- Si: the Si(001) surface with 1 C, 1 O and 2 H added, structure ec5e0c: PBEsol energy change from the start -3.98 eV